First-principles data

PBE0 predicts that Al on Zr's site next to N on O's site in monoclinic ZrO2 (P21/c) (remark: the host may rearrange around Al_Zr–N_O(0)) has an E_bind (positive means attraction) for (Al_Zr-N_O)⁰ formed from Al_Zr⁻¹ + N_O⁺¹ of 1.24 eV.
DFT-HSE06 gives B on Si's site next to interstitial Mn in diamond cubic Si (Fd-3m) an E_bind (positive means attraction) for (B_Si-Mn_i)⁺¹ formed from B_Si⁻¹ + Mn_i⁺² of 0.99 eV and an E_bind (positive means attraction) for (B_Si-Mn_i)⁰ formed from B_Si⁻¹ + Mn_i⁺¹ of 0.61 eV.
DFT-HSE06 predicts that a sulfur–zirconium defect pair (S_O–Zr_Si) in alpha-quartz SiO2 (remark: S_O–Zr_Si(+3) may not be converged; S_O(+2) may not be converged; the host may rearrange around S_O(+2)) has an E_bind (positive means attraction) for p-type limit, EF = Ev of 2.70 eV.
DFT-r2SCAN gives a scandium–titanium defect pair (Sc_Hf–Ti_Hf) in orthorhombic HfO2 (Pca21) (remark: the host may rearrange around Sc_Hf–Ti_Hf(+1); the host may rearrange around Sc_Hf(+1)) an E_bind (positive means attraction) for (Sc_Hf-Ti_Hf)⁺¹ formed from Sc_Hf⁺¹ + Ti_Hf⁰ of 0.14 eV.
DFT-HSE06 predicts that an iron–lithium defect pair (Fe_Ga–Li_i) in monoclinic Ga2O3 has an E_bind (positive means attraction) for Fermi level at the host's own trapped hole's level of -0.29 eV, an E_bind (positive means attraction) for EF = Ev + Eg/2 of 0.03 eV, an E_bind (positive means attraction) for n-type limit, EF = Ec of 0.71 eV and an E_bind (positive means attraction) for neutral pair from neutral constituents of 1.10 eV.
PBE0 predicts that a vacancy–hydrogen defect pair (V_Ga–H_i) in monoclinic ZnGaInO4 (P2/m) (an ordered alloy) (remark: v_Ga can rearrange into a lower defect) has an E_bind (positive means attraction) for (V_Ga-H_i)⁻² formed from V_Ga⁻³ + H_i⁺¹ of 2.72 eV.
DFT-HSE06 gives Al on Zn's site next to Cl on O's site in wurtzite ZnO (P63mc) an E_bind (positive means attraction) for (Al_Zn-Cl_O)⁺² formed from Al_Zn⁺¹ + Cl_O⁺¹ of -0.90 eV.
DFT-HSE06 gives a calcium–vacancy defect pair (Ca_Al–V_Al) in 2H-AlN (remark: Ca_Al–v_Al(+2) can rearrange into a lower defect; the host may rearrange around Ca_Al–v_Al(+2); Ca_Al–v_Al can rearrange into a lower defect; v_Al can rearrange into a lower defect) an E_bind (positive means attraction) for p-type limit, EF = Ev of 2.07 eV.